Si0.5Ge0.5(100)-(2×1), with one Cl on each dimer atom, etch step Cl(g) → Cl (on the site's own Si), with the surface's Ge-Si parted (the first reaction of Cl• near the Si-Si back bond of (*Ge)(*Si)SiCl2; once the site has reacted with 1 Cl2), 1.22 nm² cell by HSE06-D3(BJ)//r²SCAN+rVV10 (remark: this method missed its lab check on barriers; another bond may react more easily; includes the strain of a crowded layer; one random arrangement of the alloy; semilocal DFT tends to lower or remove radicals' barriers; the etchant has already bound at the start; the saddle may be that of another motion; without the halogen atom's spin-orbit coupling) → E_TS − E_separated reactants -0.82 eV
(001)-oriented monoclinic ZrO2 after surface hydroxylation (7.5 × 10¹⁴ OH/cm² in bridging sites), surface O atom (bonded to 2 Zr, and to Hf of the adsorbate; 0.8 Å below the adsorbate-free surface's top heavy atom; one of 2 alike) beside the adsorbed product of the step O-HfCl3* + H2O → O-HfCl2(OH)* + HCl (earlier: HfCl4 binds at O-H and loses Cl as HCl), coverage 0.93 × 10¹⁴ cm⁻² by PBEsol ΔSCF on r²SCAN+rVV10 geometries (remark: its lab check passed, but had no case like this; the product may have lower forms) → binding energy E_b of the oxygen 1s level with respect to the vacuum level of the surface without adsorbates (calibrated to one measured line) 534.99 eV, O 1s chemical shift referenced to the substrate's own O 1s line -0.14 eV